Computed values

formula  symmetry  system  method  result
Hf3Cu2Zn  P4/mmm  -  r²SCAN+SOC  electronic density of states near the Fermi level (within about 0.2 eV) 0.662 states/eV per atom; highest spin magnetic moment among all atomic sites 0.505 μB; largest magnitude of the atomic orbital moment μL 0.054 μB
ZrNi2Cu3  P6/mmm  -  r²SCAN+rVV10  electronic density of states near the Fermi level (within about 0.2 eV) 0.503 states/eV per atom
AuB  P4/nmm  with the lattice vectors of IrB  TM  electronic density of states near the Fermi level (within about 0.2 eV) 0.324 states/eV per atom
ZrRhAl2  Cmcm  -  r²SCAN  electronic density of states near the Fermi level (within about 0.2 eV) 0.541 states/eV per atom
Zr2Ir  I4/mcm  -  rev-vdW-DF2  electronic density of states near the Fermi level (within about 0.2 eV) 1.198 states/eV per atom
InTe  Fm-3m  sheared by +1.5% between the [001] and [110] axes  r²SCAN  electronic density of states near the Fermi level (within about 0.2 eV) 0.480 states/eV per atom; Fermi velocity averaged over the Fermi surface 9.459 10⁵ m/s; E(ε) − E(0) 0.356 meV atom⁻¹; shearing stress 0.239 GPa
Y2CuIn  P4/mmm  -  HSE  electronic density of states near the Fermi level (within about 0.2 eV) 0.449 states/eV per atom
TiIr7  Fm-3m  -  optB86b-vdW  electronic density of states near the Fermi level (within about 0.2 eV) 0.646 states/eV per atom
ordered VS0.5SeTe0.5  P3m1  -  LDA  electronic density of states near the Fermi level (within about 0.2 eV) 0.836 states/eV per atom; highest spin magnetic moment among all atomic sites 0.000 μB
Mg5Y  Cmmm  -  LDA  electronic density of states near the Fermi level (within about 0.2 eV) 0.620 states/eV per atom
MgCu4In  F-43m  -  GGA-PBEsol  electronic density of states near the Fermi level (within about 0.2 eV) 0.453 states/eV per atom
In2CO  I-42d  -  WC  electronic density of states near the Fermi level (within about 0.2 eV) 0.126 states/eV per atom